* MnPd7As2 (space group I4/mmm): DFT-r2SCAN shear modulus 46.7 GPa, elastic modulus 127 GPa, Poisson's coefficient ν 0.36, calculated density 9.87 g/cm3, bulk modulus (K) 155 GPa, universal elastic anisotropy index 0.39
* tetragonal Sr₂Rh₄InAs₃ (strontium rhodium indium arsenide) (space group #115): DFT-r2SCAN shear modulus 43.8 GPa, elastic modulus 117 GPa, Poisson's coefficient ν 0.33, calculated density 7.98 g/cm3, bulk modulus (K) 115 GPa, universal elastic anisotropy index 0.21